Relaxed structures from a DFT study of these cases:
- C on O's site with added H near the interface of amorphous HfO2 on amorphous In2O3
- C on O's site near the interface of amorphous HfO2 on amorphous In2O3

They can include metastable forms and reference structures, such as a clean host or a free molecule. Learned potentials proposed many of the starting structures, and made any amorphous part.

A periodic cell (CHHf40In52O157, charge +7), relaxed in r2SCAN:
251
Lattice="11 0 0 0 11 0 0 0 26.2338" pbc="T T T"
O 7.748 3.711 0.05
In 2.025 5.456 0.284
O 9.554 6.95 0.284
Hf 7.801 8.066 0.282
O 5.825 9.368 0.292
Hf 5.832 5.301 0.386
O 10.976 4.47 0.458
O 4.07 6.225 0.459
In 9.778 0.199 0.641
O 1.087 0.831 0.613
O 7.751 0.963 0.753
In 4.098 8.235 0.954
O 2.785 3.541 1.086
O 2.4 9.496 1.185
In 5.889 0.169 1.48
O 3.885 1.085 1.618
In 0.808 2.826 1.607
O 8.609 9.446 1.605
O 6.831 6.897 1.651
In 0.381 8.568 1.793
O 1.5 6.811 1.871
O 9.97 1.83 2.021
In 8.024 2.78 2.1
In 10.31 5.674 2.08
O 5.623 4.497 2.251
In 2.195 0.177 2.504
O 6.195 1.857 2.729
In 4.331 2.891 2.679
O 8.662 4.662 2.937
O 4.237 7.598 2.986
O 0.923 4.602 3.062
O 10.195 7.47 3.202
O 0.41 10.139 3.238
In 6.934 5.781 3.366
O 5.942 10.085 3.405
O 1.414 1.905 3.497
In 2.61 6.345 3.515
In 7.856 9.082 3.462
In 10.309 1.236 4.052
O 8.337 2.073 4.148
In 4.461 8.946 4.548
O 2.994 10.527 4.513
O 7.838 7.355 4.558
In 6.542 0.954 4.662
O 4.326 2.297 4.675
In 1.348 3.687 4.875
O 3.2 4.916 4.949
O 8.197 10.515 4.92
O 6.515 4.974 5.249
In 10.091 6.899 5.16
O 2.445 7.812 5.152
In 1.161 9.576 5.192
O 10.483 2.937 5.438
In 8.452 3.578 5.626
O 10.876 0.218 5.782
O 0.68 5.649 5.881
In 4.922 3.838 5.977
In 3.366 0.989 6.054
O 5.274 7.934 6.192
O 6.734 2.483 6.266
O 8.961 5.577 6.31
O 5.371 10.963 6.336
In 7.008 6.663 6.426
O 10.682 8.564 6.359
O 1.857 2.495 6.642
In 9.155 10.01 6.609
In 2.634 6.318 6.661
O 2.176 10.366 7.204
In 10.979 1.722 7.319
O 7.86 8.43 7.426
O 4.29 5.215 7.49
O 4.24 2.264 7.557
In 10.562 4.99 7.605
O 9.386 3.148 7.733
In 5.835 9.311 7.699
In 6.105 1.431 7.934
C 2.824 9.559 8.003
O 2.301 8.369 8.173
O 1.655 5.155 8.305
O 10.072 10.96 8.304
In 2.805 3.4 8.526
O 7.359 5.64 8.53
O 10.52 6.984 8.65
O 3.844 9.961 8.618
In 0.17 9.042 8.708
O 6.951 10.785 8.87
O 5.477 7.766 9.116
In 8.453 7.354 9.166
O 6.386 2.937 9.312
In 5.388 5.552 9.282
O 1.236 2.115 9.364
In 8.29 3.746 9.479
O 10.219 4.596 9.864
H 3.022 7.625 9.904
O 9.471 9.051 10.014
In 8.682 0.035 10.063
In 0.864 6.011 10.051
O 3.986 4.17 10.158
O 1.267 9.798 10.429
O 9.197 1.988 10.641
In 2.047 0.642 10.662
O 2.698 7.17 10.705
In 0.106 3.003 11.03
In 5.35 2.762 11.148
O 7.635 7.433 11.126
In 5.621 8.198 11.063
O 3.69 1.493 11.445
O 7.334 4.225 11.42
O 5.327 6.162 11.42
O 1.467 4.689 11.611
O 0.102 7.111 11.63
O 6.616 1.381 12.049
In 3.471 5.349 11.954
In 9.315 8.302 12.068
In 1.597 8.513 12.084
O 8.535 10.338 12.174
O 1.023 1.535 12.391
In 8.212 2.684 12.513
In 7.204 5.902 12.643
O 10.126 3.632 12.864
O 5.598 8.972 12.907
O 4.498 3.726 13.026
In 10.854 5.531 13.068
In 2.864 2.383 13.249
In 6.673 10.688 13.187
O 9.049 6.659 13.403
O 10.932 9.009 13.375
O 3.006 9.14 13.392
O 3.343 6.325 13.805
In 9.917 10.766 13.777
O 9.131 1.622 14.069
O 1.5 3.837 14.202
O 7.155 3.5 14.284
O 6.051 6.122 14.381
O 3.631 1.021 14.602
Hf 4.392 8.037 14.607
Hf 10.985 2.62 14.665
O 8.751 9.271 14.783
In 2.175 10.467 14.771
Hf 5.348 4.201 14.917
O 0.5 6.318 14.868
O 0.431 0.568 15.016
O 6.82 0.405 15.126
Hf 10.363 8.008 15.358
Hf 2.286 5.508 15.464
O 6.123 8.465 15.529
Hf 7.884 2.221 15.749
O 9.615 3.638 15.711
O 1.173 8.84 15.681
O 3.515 3.875 15.807
O 3.782 9.719 16.006
O 9.018 6.521 16.235
O 3.358 7.135 16.211
Hf 4.845 0.597 16.258
O 5.844 2.571 16.334
Hf 7.002 6.896 16.395
Hf 8.002 10.04 16.55
O 9.129 0.783 16.573
O 0.853 2.407 16.587
O 5.728 5.286 16.672
O 9.948 9.226 17.008
O 1.728 5.041 17.346
Hf 2.317 8.542 17.34
Hf 9.284 4.784 17.353
Hf 0.051 0.79 17.497
O 6.22 10.758 17.488
O 3.573 1.16 17.632
O 8.009 3.209 17.578
Hf 2.508 3.119 17.679
O 7.498 8.375 17.652
O 1.422 10.364 17.915
O 0.704 7.454 18.023
Hf 6.22 3.985 18.092
O 7.565 5.641 18.274
O 4.341 3.472 18.529
O 10.574 4.478 18.766
O 8.484 10.287 18.844
O 1.442 1.677 18.959
Hf 10.104 8.621 18.977
O 10.012 1.579 19.059
O 3.186 9.055 19.142
Hf 6.536 9.676 19.164
Hf 1.207 5.825 19.315
Hf 2.891 0.142 19.417
O 5.788 7.865 19.418
O 3.13 6.271 19.542
O 2.086 3.891 19.627
O 8.984 7.28 19.872
O 4.941 10.751 19.915
O 6.086 4.457 20.12
Hf 0.179 2.949 20.151
Hf 7.097 6.418 20.246
O 10.537 10 20.334
Hf 8.908 0.577 20.47
Hf 4.069 3.67 20.528
O 0.433 7.509 20.518
Hf 3.999 7.67 20.502
O 7.201 1.812 20.621
O 3.644 1.707 20.804
O 7.179 10.246 21.09
O 0.261 4.933 21.153
O 8.428 5.123 21.234
O 1.945 10.746 21.233
O 9.565 2.475 21.394
Hf 5.622 0.79 21.544
O 5.436 6.648 21.497
Hf 9.871 6.534 21.808
Hf 0.853 9.11 21.767
Hf 7.456 3.504 21.868
O 1.085 2.465 21.983
O 3.187 4.707 21.977
O 7.787 7.556 22.023
O 2.753 8.108 22.023
O 5.372 2.856 22.171
O 9.311 0.118 22.424
O 10.011 8.501 22.638
O 4.271 10.921 22.748
Hf 2.51 1.09 22.811
Hf 1.317 4.44 22.95
Hf 8.064 9.526 22.917
O 0.714 6.493 23.107
O 6.461 4.815 23.195
Hf 10.249 1.766 23.313
Hf 6.397 6.842 23.39
O 6.801 0.365 23.565
O 8.263 2.905 23.616
Hf 4.457 4.38 23.616
O 6.153 8.877 23.618
O 3.037 2.795 23.827
O 1.152 9.032 23.844
O 0.853 0.588 23.86
O 9.307 6.198 23.855
O 4.479 6.458 23.875
O 10.842 3.621 24.04
Hf 2.602 7.32 23.959
O 2.503 5.184 24.467
Hf 5.064 10.328 24.543
Hf 10.487 7.776 24.671
O 8.602 8.89 24.807
O 3.188 0.414 24.877
O 9.355 1.141 25.047
Hf 7.412 1.777 25.11
O 3.498 8.886 25.056
In 9.352 4.604 25.198
O 6.834 6.586 25.388
O 5.041 3.804 25.491
Hf 1.704 10.21 25.476
O 1.266 7.238 25.574
O 5.527 1.051 25.669
In 3.632 2.179 25.894
O 10.841 9.473 26.198

A periodic cell (CHHf40In52O157, charge +7), relaxed in r2SCAN:
251
Lattice="11 0 0 0 11 0 0 0 26.2338" pbc="T T T"
O 10.869 9.4 -0.003
O 7.709 3.716 0.068
O 9.51 6.865 0.214
Hf 7.756 8.024 0.244
In 1.99 5.367 0.29
O 5.841 9.358 0.313
O 10.913 4.399 0.411
Hf 5.861 5.211 0.39
O 4.07 6.159 0.422
In 9.748 0.093 0.632
O 1.119 0.749 0.634
O 7.744 0.968 0.782
In 4.165 8.16 0.871
O 2.696 3.475 1.108
O 2.471 9.388 1.176
In 5.921 0.153 1.544
O 8.56 9.426 1.508
In 0.732 2.71 1.612
O 6.93 6.766 1.608
O 3.91 1.059 1.689
In 0.557 8.358 1.725
In 10.129 5.553 2.019
O 1.601 6.56 2.019
O 9.976 1.62 2.104
In 8.056 2.668 2.176
O 5.476 4.507 2.251
In 2.274 0.06 2.519
O 6.158 1.9 2.757
In 4.229 2.877 2.853
O 4.512 7.531 2.93
O 0.44 4.282 3.049
O 8.527 4.565 3
O 10.151 7.399 3.086
O 0.562 9.956 3.205
In 6.815 5.741 3.373
In 3.008 6.185 3.442
In 8.181 8.992 3.443
O 6.218 10.062 3.512
O 1.495 1.753 3.559
In 10.401 0.918 4.105
O 8.326 1.886 4.206
O 3.296 4.328 4.343
In 4.671 8.85 4.513
O 3.156 10.296 4.541
O 7.895 7.279 4.573
In 6.524 0.93 4.68
O 9.123 10.329 4.694
O 4.443 1.879 4.815
In 1.218 3.592 4.795
In 10.085 6.76 5.074
O 2.572 7.538 5.052
In 1.268 9.278 5.091
O 6.369 4.912 5.223
O 10.464 2.553 5.502
In 8.469 3.39 5.642
O 0.682 5.484 5.845
O 0.939 0.16 6.013
In 2.921 0.975 5.987
In 4.864 3.645 5.987
O 5.411 7.862 6.156
O 10.684 8.438 6.201
O 8.993 5.398 6.3
O 6.689 2.508 6.38
In 7.037 6.494 6.405
O 6.813 10.674 6.46
O 1.774 2.75 6.732
In 8.932 9.769 6.655
In 2.425 6.361 6.789
In 0.005 1.577 7.412
O 4.028 5.074 7.361
O 4.171 2.096 7.554
In 10.594 4.741 7.581
O 7.915 8.125 7.575
O 4.128 10.359 7.651
O 9.386 3.01 7.798
In 5.976 9.096 7.772
In 6.043 1.167 7.864
O 2.159 8.065 8.042
O 10.017 10.805 8.143
O 1.493 5.163 8.425
In 2.76 3.395 8.533
O 7.084 5.497 8.454
H 3.035 8.139 8.478
O 2.194 10.992 8.492
In 0.508 9.38 8.622
C 3.375 10.487 8.681
O 10.548 7.607 8.967
O 4.85 7.793 8.96
In 5.13 5.728 9.168
In 8.61 6.926 9.198
O 6.63 10.542 9.196
In 8.123 3.728 9.404
O 1.074 2.249 9.452
O 6.593 2.299 9.518
O 9.788 5.09 9.598
O 3.715 10.215 9.883
In 0.856 6.336 10.021
O 4.004 4.18 10.085
In 7.85 0.557 10.446
In 1.903 0.663 10.728
O 9.129 2.204 10.74
O 0.814 9.924 10.707
O 2.64 7.334 10.944
O 7.684 7.56 10.905
In 4.616 8.394 10.925
In 0.058 3.103 11.106
In 5.271 2.768 11.169
O 7.066 4.258 11.347
O 5.148 6.346 11.285
O 3.503 1.678 11.478
O 1.298 4.804 11.489
O 10.894 7.157 11.698
In 3.324 5.432 11.901
O 6.616 1.307 12.117
O 8.494 10.31 12.116
In 9.152 8.29 12.171
In 1.437 8.549 12.187
In 6.918 6.138 12.403
O 0.883 1.633 12.538
In 8.101 2.904 12.582
O 5.482 8.905 12.737
O 10.029 3.748 12.869
O 4.421 3.835 12.984
In 10.652 5.643 13.131
In 2.793 2.489 13.305
In 6.622 10.513 13.297
O 8.738 6.634 13.387
O 2.946 9.215 13.409
O 10.803 9.015 13.473
In 9.899 10.866 13.683
O 3.245 6.351 13.799
O 9.067 1.697 14.044
O 1.403 3.94 14.189
O 7.062 3.578 14.295
O 5.885 6.232 14.28
Hf 4.334 8.045 14.54
O 3.588 1.112 14.626
Hf 10.933 2.656 14.659
O 8.696 9.393 14.804
In 2.16 10.555 14.813
Hf 5.263 4.32 14.874
O 0.412 6.434 14.871
O 0.356 0.586 15.048
O 6.769 0.47 15.13
Hf 10.358 8.156 15.441
O 6.095 8.566 15.373
Hf 2.197 5.582 15.452
Hf 7.827 2.303 15.75
O 9.558 3.718 15.686
O 1.178 8.918 15.708
O 3.45 3.957 15.777
O 3.758 9.796 16.052
O 9.013 6.633 16.242
O 3.321 7.187 16.191
Hf 4.81 0.675 16.278
O 5.79 2.656 16.338
Hf 6.991 7.009 16.274
O 9.076 0.9 16.593
O 0.809 2.448 16.566
O 5.728 5.399 16.601
Hf 7.969 10.165 16.576
O 9.943 9.397 17.052
Hf 9.242 4.865 17.344
O 1.657 5.093 17.339
Hf 2.334 8.598 17.358
Hf 0.013 0.818 17.493
O 6.195 10.858 17.511
O 7.962 3.293 17.569
O 7.399 8.455 17.576
O 3.54 1.241 17.653
Hf 2.454 3.174 17.676
O 1.413 10.413 17.934
Hf 6.167 4.082 18.042
O 0.668 7.521 18.011
O 7.526 5.72 18.242
O 4.283 3.59 18.498
O 10.517 4.522 18.768
O 1.395 1.727 18.947
O 8.439 10.314 18.863
Hf 10.102 8.675 19.001
O 9.975 1.599 19.069
O 3.178 9.101 19.162
Hf 6.49 9.725 19.169
Hf 1.164 5.866 19.305
Hf 2.857 0.193 19.425
O 5.763 7.914 19.435
O 3.084 6.328 19.516
O 2.041 3.937 19.621
O 8.959 7.325 19.847
O 4.912 10.809 19.913
O 6.069 4.479 20.088
Hf 0.134 2.984 20.151
Hf 7.075 6.447 20.217
O 10.515 10.037 20.362
Hf 8.874 0.605 20.486
Hf 4.048 3.709 20.511
O 0.413 7.546 20.524
Hf 3.969 7.692 20.512
O 7.179 1.835 20.64
O 3.61 1.752 20.798
O 7.138 10.271 21.102
O 0.23 4.966 21.158
O 8.396 5.151 21.216
O 1.929 10.764 21.238
O 9.536 2.498 21.411
Hf 5.594 0.825 21.549
O 5.406 6.642 21.472
Hf 9.836 6.557 21.805
Hf 0.838 9.131 21.792
Hf 7.439 3.528 21.875
O 1.056 2.473 21.974
O 3.158 4.716 21.968
O 7.754 7.583 22.006
O 2.723 8.111 22.04
O 5.345 2.887 22.157
O 9.274 0.135 22.437
O 9.992 8.513 22.639
Hf 2.484 1.112 22.822
O 4.25 10.947 22.754
Hf 1.289 4.442 22.944
Hf 8.042 9.531 22.92
O 0.682 6.501 23.148
O 6.436 4.821 23.199
Hf 10.223 1.766 23.328
Hf 6.356 6.846 23.363
O 6.773 0.385 23.583
O 8.236 2.913 23.634
Hf 4.425 4.373 23.616
O 6.146 8.884 23.638
O 3.006 2.801 23.833
O 9.259 6.199 23.816
O 4.436 6.461 23.833
O 0.834 0.576 23.861
O 1.131 9.012 23.872
O 10.81 3.625 24.016
Hf 2.574 7.308 23.982
O 2.475 5.18 24.466
Hf 5.056 10.351 24.543
Hf 10.468 7.755 24.678
O 8.612 8.885 24.804
O 3.18 0.421 24.896
O 3.501 8.882 25.032
O 9.339 1.14 25.075
Hf 7.39 1.788 25.144
In 9.308 4.606 25.168
O 6.75 6.582 25.36
O 5.03 3.751 25.469
Hf 1.707 10.196 25.491
O 5.523 1.025 25.716
O 1.253 7.221 25.665
In 3.632 2.158 25.958

A periodic cell (CHHf40In52O157, charge +7), relaxed in r2SCAN:
251
Lattice="11 0 0 0 11 0 0 0 26.2338" pbc="T T T"
O 7.679 3.719 0.038
O 10.853 9.4 0.013
O 9.48 6.85 0.204
Hf 7.733 8.013 0.235
In 1.974 5.363 0.286
O 5.818 9.364 0.293
O 10.917 4.397 0.42
Hf 5.825 5.215 0.39
O 4.034 6.16 0.446
In 9.672 0.062 0.564
O 1.156 0.753 0.631
O 7.695 0.963 0.739
In 4.157 8.167 0.866
O 2.678 3.471 1.127
O 2.444 9.371 1.198
In 5.902 0.145 1.529
O 8.53 9.421 1.501
In 0.716 2.695 1.601
O 6.86 6.809 1.618
O 3.9 1.052 1.702
In 0.55 8.354 1.739
O 9.927 1.62 1.983
In 10.168 5.548 2.036
In 8.019 2.706 2.105
O 1.516 6.493 2.055
O 5.473 4.49 2.244
In 2.273 0.049 2.535
O 6.157 1.89 2.743
In 4.234 2.861 2.87
O 8.502 4.596 2.899
O 4.438 7.552 2.927
O 0.339 4.178 3.126
O 10.132 7.409 3.085
O 0.555 9.958 3.258
In 6.813 5.734 3.364
In 2.984 6.161 3.446
In 8.164 8.953 3.43
O 6.211 10.054 3.492
O 1.4 1.678 3.561
In 10.293 0.901 3.946
O 8.344 1.956 4.137
O 3.267 4.288 4.327
In 4.68 8.854 4.51
In 6.556 0.936 4.648
O 7.899 7.255 4.574
O 3.153 10.308 4.589
O 9.063 10.351 4.659
O 4.457 1.839 4.843
In 1.226 3.479 4.83
In 10.098 6.733 5.068
O 2.556 7.509 5.068
In 1.299 9.273 5.122
O 6.281 4.97 5.204
O 10.516 2.274 5.557
In 8.591 3.305 5.703
O 0.697 5.426 5.858
In 4.893 3.627 5.979
O 10.647 8.454 6.145
In 3.075 0.866 6.201
O 5.418 7.878 6.153
O 6.763 2.508 6.339
O 9.007 5.352 6.266
In 7.038 6.478 6.403
O 6.81 10.673 6.418
In 8.894 9.797 6.635
O 1.839 2.621 6.733
O 1.256 10.752 6.677
In 2.472 6.317 6.787
O 4.064 5.053 7.375
In 0.044 1.541 7.509
O 7.939 8.112 7.547
O 4.303 2.17 7.562
In 10.608 4.808 7.638
In 6.154 1.188 7.85
O 9.439 3.043 7.805
In 6.011 9.084 7.78
O 4.246 10.384 7.779
O 2.225 7.966 8.15
O 9.923 10.828 8.16
O 1.539 5.135 8.428
In 0.564 9.422 8.391
In 2.804 3.369 8.541
O 7.139 5.507 8.452
H 3.134 8.121 8.489
O 2.624 0.415 8.797
O 10.624 7.601 8.833
C 3.615 10.621 8.896
O 4.938 7.753 8.974
O 6.758 10.558 9.139
In 5.189 5.697 9.191
In 8.678 6.96 9.185
In 8.147 3.764 9.424
O 1.032 2.332 9.454
O 6.627 2.326 9.525
O 9.817 5.109 9.642
In 1.035 6.474 9.943
O 3.927 10.159 10.035
O 4.034 4.179 10.107
In 7.925 0.593 10.414
O 0.901 9.951 10.523
O 9.162 2.256 10.742
In 1.855 0.759 10.783
O 7.737 7.591 10.89
O 2.759 7.355 10.999
In 4.758 8.36 10.953
In 0.049 3.23 11.084
In 5.293 2.756 11.194
O 5.246 6.323 11.324
O 7.116 4.299 11.366
O 3.497 1.718 11.53
O 1.339 4.905 11.482
O 10.984 7.258 11.587
In 3.396 5.454 11.937
O 6.663 1.31 12.103
In 9.249 8.371 12.074
In 1.51 8.665 12.088
O 8.572 10.367 12.056
In 7.039 6.18 12.446
O 0.844 1.689 12.534
In 8.122 2.932 12.588
O 5.551 8.898 12.796
O 10.04 3.836 12.873
O 4.462 3.84 12.997
In 10.787 5.717 13.025
In 2.809 2.525 13.348
In 6.723 10.51 13.291
O 8.905 6.763 13.367
O 10.872 9.103 13.399
O 2.964 9.225 13.427
In 9.946 10.932 13.653
O 3.417 6.312 13.877
O 9.08 1.738 14.044
O 1.427 3.984 14.167
O 7.06 3.57 14.306
O 6.066 6.23 14.342
O 3.556 1.116 14.645
Hf 10.934 2.721 14.642
Hf 4.356 8.117 14.586
O 8.676 9.466 14.698
O 0.464 6.461 14.827
In 2.132 10.555 14.818
Hf 5.279 4.357 14.875
O 6.753 0.49 15.12
O 0.364 0.647 15.055
Hf 10.306 8.138 15.327
O 6.116 8.598 15.44
Hf 2.229 5.606 15.47
O 9.549 3.723 15.699
O 1.115 8.93 15.697
Hf 7.823 2.297 15.758
O 3.449 3.954 15.779
O 3.748 9.805 16.038
O 8.984 6.616 16.206
O 3.302 7.232 16.214
Hf 4.8 0.696 16.271
O 5.782 2.668 16.343
Hf 6.969 6.983 16.32
Hf 7.936 10.133 16.532
O 9.06 0.87 16.585
O 0.8 2.511 16.56
O 5.659 5.412 16.64
O 9.861 9.282 16.98
Hf 9.232 4.872 17.342
O 1.676 5.122 17.348
Hf 2.27 8.617 17.349
Hf 0.001 0.877 17.467
O 6.188 10.864 17.498
O 3.519 1.239 17.648
O 7.953 3.301 17.573
O 7.39 8.456 17.606
Hf 2.451 3.194 17.673
O 1.351 10.437 17.913
Hf 6.15 4.08 18.047
O 0.659 7.528 18.039
O 7.507 5.73 18.232
O 4.276 3.572 18.509
O 10.515 4.54 18.763
O 8.443 10.32 18.841
O 1.38 1.748 18.936
Hf 10.06 8.682 18.967
O 9.957 1.624 19.054
O 3.119 9.113 19.158
Hf 6.485 9.731 19.151
Hf 1.157 5.882 19.32
Hf 2.83 0.204 19.417
O 5.736 7.928 19.431
O 2.029 3.947 19.626
O 3.08 6.324 19.553
O 8.941 7.33 19.843
O 4.886 10.8 19.9
Hf 0.119 2.998 20.145
O 6.048 4.496 20.091
Hf 7.049 6.463 20.215
O 10.49 10.035 20.346
Hf 8.862 0.609 20.466
Hf 4.025 3.719 20.515
O 0.39 7.543 20.54
Hf 3.947 7.722 20.512
O 7.156 1.839 20.623
O 3.589 1.754 20.79
O 7.125 10.277 21.085
O 0.21 4.97 21.165
O 8.372 5.161 21.207
O 1.897 10.777 21.234
O 9.516 2.506 21.395
Hf 5.569 0.826 21.529
O 5.382 6.664 21.475
Hf 9.814 6.564 21.798
Hf 0.807 9.141 21.784
Hf 7.412 3.535 21.856
O 1.03 2.48 21.976
O 3.132 4.717 21.979
O 7.733 7.59 22
O 2.7 8.124 22.047
O 5.32 2.886 22.152
O 9.257 0.14 22.42
O 9.968 8.52 22.639
O 4.227 10.946 22.738
Hf 2.459 1.113 22.82
Hf 8.023 9.537 22.91
Hf 1.263 4.444 22.95
O 6.407 4.823 23.191
O 0.656 6.503 23.163
Hf 10.196 1.777 23.309
Hf 6.333 6.847 23.358
O 6.746 0.386 23.565
O 8.207 2.912 23.607
Hf 4.399 4.376 23.618
O 6.131 8.886 23.636
O 2.977 2.803 23.839
O 9.23 6.21 23.812
O 4.414 6.466 23.844
O 0.806 0.584 23.861
O 1.103 9.017 23.875
O 10.778 3.633 24.022
Hf 2.548 7.315 23.981
O 2.452 5.185 24.469
Hf 5.031 10.355 24.527
Hf 10.447 7.758 24.675
O 8.599 8.905 24.807
O 3.156 0.417 24.877
O 9.296 1.139 25.041
O 3.475 8.885 25.041
Hf 7.348 1.793 25.106
In 9.293 4.63 25.182
O 6.726 6.576 25.359
O 4.991 3.759 25.476
Hf 1.688 10.201 25.495
O 5.481 1.036 25.693
O 1.233 7.228 25.681
In 3.591 2.151 25.961

A periodic cell (CHHf40In52O157, charge +5), relaxed in r2SCAN:
251
Lattice="11 0 0 0 11 0 0 0 26.2338" pbc="T T T"
O 7.729 3.689 0.005
O 9.572 6.907 0.238
In 2.002 5.344 0.257
Hf 7.808 8.013 0.253
O 5.869 9.358 0.27
O 10.935 4.383 0.385
Hf 5.865 5.223 0.376
O 4.074 6.16 0.404
In 9.757 0.079 0.591
O 1.134 0.733 0.608
O 7.748 0.943 0.73
In 4.201 8.163 0.875
O 2.698 3.457 1.083
O 2.465 9.357 1.17
In 5.93 0.138 1.511
O 8.601 9.427 1.504
In 0.738 2.682 1.596
O 6.896 6.809 1.605
O 3.906 1.041 1.65
In 0.522 8.343 1.709
O 9.944 1.632 2.025
In 10.193 5.544 2.024
O 1.512 6.494 1.996
In 8.03 2.694 2.122
O 5.513 4.482 2.21
In 2.286 0.036 2.521
O 6.147 1.889 2.701
In 4.23 2.872 2.834
O 8.517 4.596 2.873
O 4.461 7.51 2.904
O 0.401 4.188 3.068
O 10.135 7.404 3.099
O 0.517 9.961 3.177
In 6.82 5.73 3.365
In 2.957 6.15 3.419
In 8.181 8.962 3.438
O 6.219 10.043 3.452
O 1.416 1.665 3.568
In 10.29 0.902 4.004
O 8.289 1.922 4.158
O 3.266 4.274 4.289
In 4.681 8.832 4.481
O 3.146 10.274 4.489
In 6.481 0.932 4.637
O 7.871 7.255 4.576
O 9.075 10.326 4.704
O 4.425 1.842 4.797
In 1.2 3.49 4.815
O 2.514 7.488 5.001
In 1.263 9.229 5.018
In 10.051 6.718 5.078
O 6.321 4.898 5.198
O 10.462 2.352 5.54
In 8.498 3.304 5.719
O 0.652 5.406 5.809
In 4.849 3.603 5.973
In 2.976 0.882 6.066
O 5.362 7.823 6.137
O 10.639 8.42 6.201
O 8.968 5.344 6.29
O 6.684 2.469 6.376
In 7.012 6.453 6.415
O 6.632 10.641 6.391
O 1.128 10.851 6.402
O 1.77 2.659 6.746
In 2.41 6.27 6.736
In 8.714 9.857 6.678
O 4.002 5.005 7.335
In 0.011 1.518 7.498
O 4.158 2.039 7.578
In 10.593 4.735 7.597
O 7.85 8.12 7.572
O 9.398 3.005 7.828
In 5.853 9.069 7.763
O 3.904 10.312 7.756
In 6.039 1.16 7.889
O 2.131 7.969 7.928
In 0.454 9.302 8.069
O 9.898 10.806 8.136
O 1.464 5.189 8.442
H 3.007 8.085 8.358
O 7.084 5.52 8.482
In 2.728 3.385 8.573
O 4.714 7.781 8.931
C 3.296 10.419 8.876
O 2.028 10.686 8.916
In 5.096 5.713 9.107
O 6.721 10.501 9.089
In 8.627 7.017 9.213
O 10.541 7.881 9.277
In 8.126 3.752 9.422
O 1.107 2.172 9.504
O 6.651 2.252 9.544
O 9.786 5.175 9.573
O 3.885 10.345 10.012
O 4.078 4.114 10.053
In 0.765 6.388 10.112
In 7.894 0.481 10.435
O 9.198 2.166 10.742
In 1.92 0.648 10.906
In 4.445 8.409 10.901
O 2.495 7.441 10.988
O 7.778 7.476 11.018
In 0.092 3.194 11.095
In 5.307 2.737 11.18
O 5.064 6.362 11.201
O 1.452 4.736 11.276
O 7.096 4.226 11.36
O 3.51 1.721 11.606
O 0.695 10.182 11.626
In 3.303 5.432 11.865
O 10.805 6.945 12.007
O 6.646 1.241 12.12
O 8.552 10.275 12.198
In 6.794 6.113 12.311
In 9.149 8.252 12.351
In 8.162 2.804 12.548
In 1.397 8.335 12.559
O 5.461 8.907 12.594
O 0.867 1.809 12.659
O 10.035 3.811 12.844
O 4.513 3.945 13.002
In 10.427 0.017 13.123
In 6.658 10.436 13.343
In 2.907 2.598 13.401
O 3 9.323 13.436
In 10.234 5.637 13.591
O 3.036 6.55 13.66
O 8.371 6.682 13.707
O 10.685 8.937 13.732
O 9.229 1.616 13.979
O 7.166 3.588 14.226
O 1.486 3.984 14.229
O 5.724 6.355 14.2
Hf 4.338 8.11 14.443
Hf 0.027 2.624 14.633
O 3.731 1.192 14.685
Hf 5.431 4.38 14.891
In 2.309 10.644 14.89
O 0.46 0.552 14.992
O 0.455 6.453 14.995
O 6.129 8.827 15.013
O 8.646 8.96 15.147
O 6.934 0.498 15.157
Hf 2.276 5.622 15.406
O 9.648 3.808 15.592
Hf 7.957 2.315 15.681
O 3.613 4.065 15.75
Hf 7.303 7.312 15.684
Hf 10.54 8.21 15.687
O 1.403 8.931 15.715
O 3.481 7.181 16.148
O 3.895 9.848 16.138
Hf 4.972 0.734 16.302
O 5.906 2.707 16.307
O 6.332 5.45 16.436
O 9.22 6.672 16.408
O 0.939 2.432 16.528
O 9.231 0.985 16.573
Hf 8.129 10.235 16.632
O 10.171 9.634 17.162
O 1.768 5.12 17.314
Hf 9.309 4.878 17.36
O 7.326 8.47 17.387
Hf 2.539 8.601 17.353
Hf 0.137 0.783 17.463
O 8.068 3.247 17.523
O 6.343 10.938 17.548
O 3.704 1.325 17.684
Hf 2.566 3.2 17.657
O 1.631 10.443 17.894
Hf 6.335 4.151 17.999
O 0.748 7.57 17.959
O 4.393 3.753 18.439
O 7.758 5.558 18.497
O 10.639 4.492 18.732
O 1.5 1.738 18.918
O 8.507 10.233 18.874
Hf 10.22 8.682 19.046
O 10.086 1.536 19.06
Hf 6.551 9.678 19.12
O 3.308 9.1 19.186
Hf 1.248 5.867 19.256
Hf 2.974 0.205 19.4
O 3.153 6.36 19.486
O 5.864 7.872 19.462
O 2.141 3.945 19.59
O 9.039 7.366 19.892
O 5.011 10.8 19.892
Hf 0.222 2.966 20.11
O 6.156 4.436 20.125
Hf 7.175 6.43 20.253
O 10.616 10.05 20.381
Hf 8.94 0.59 20.469
Hf 4.153 3.716 20.468
O 0.513 7.564 20.497
Hf 4.061 7.676 20.526
O 7.257 1.815 20.632
O 3.718 1.762 20.755
O 0.319 4.97 21.119
O 7.207 10.24 21.076
O 2.024 10.76 21.211
O 8.497 5.149 21.284
O 9.617 2.482 21.372
Hf 5.677 0.804 21.535
O 5.467 6.601 21.491
Hf 9.93 6.554 21.81
Hf 0.935 9.135 21.798
O 1.14 2.47 21.932
Hf 7.496 3.523 21.851
O 3.244 4.702 21.936
O 7.826 7.568 22.042
O 2.809 8.11 22.046
O 5.423 2.856 22.177
O 9.319 0.129 22.418
O 10.068 8.516 22.633
O 4.307 10.943 22.73
Hf 2.545 1.104 22.798
Hf 1.365 4.429 22.901
Hf 8.088 9.521 22.906
O 0.762 6.501 23.105
O 6.503 4.805 23.206
Hf 10.276 1.759 23.296
Hf 6.413 6.834 23.374
O 6.827 0.36 23.556
O 8.305 2.896 23.602
Hf 4.49 4.354 23.593
O 6.175 8.874 23.603
O 0.88 0.561 23.807
O 3.056 2.794 23.808
O 9.355 6.193 23.833
O 4.495 6.441 23.848
O 1.2 9.004 23.867
O 10.879 3.617 23.972
Hf 2.631 7.291 23.981
O 2.522 5.165 24.438
Hf 5.093 10.336 24.524
Hf 10.515 7.761 24.673
O 8.639 8.873 24.789
O 3.209 0.408 24.865
O 9.383 1.137 25.041
O 3.548 8.873 25.035
Hf 7.424 1.778 25.11
In 9.354 4.563 25.136
O 6.823 6.562 25.356
O 5.041 3.756 25.464
Hf 1.752 10.182 25.495
O 1.296 7.204 25.636
O 5.544 1.032 25.663
In 3.656 2.149 25.938
O 10.897 9.398 26.19
